Calculated properties

half-Heusler TbNiSb(111) (space group F4̄3m, no. 216), Sb-terminated, with Ni beneath and, on the other side, Tb-terminated, with Ni beneath by r²SCAN → averaged surface energy E_surf 1.67 J m-2, tensile surface stress averaged over both faces and all in-plane directions 1.3 N/m
rock salt YbS(111) (space group Fm3̄m, no. 225), S-terminated, with Yb beneath and, on the other side, Yb-terminated, with S beneath by r²SCAN → averaged surface energy E_surf 2.09 J m-2, tensile surface stress averaged over both faces and all in-plane directions -0.3 N/m
orthorhombic Sr₅In₂P₆(110) (space group Pbam, no. 55), terminated by half a layer of Sr, with In beneath and, on the other side, terminated by half a layer of Sr, with P beneath by r2SCAN+rVV10 → averaged surface energy E_surf 0.81 J m-2, position of filled surface states above the valence band edge 0.15 eV, tensile surface stress averaged over both faces and all in-plane directions 0.5 N/m
tetragonal La₂CuAuAl₆(112) (space group P4mm, no. 99), CuAu-terminated, with La₂Al₄ beneath and, on the other side, terminated by 2 Al, with La₂Al₄ beneath by r²SCAN → averaged surface energy E_surf 1.26 J m-2, tensile surface stress averaged over both faces and all in-plane directions 1.0 N/m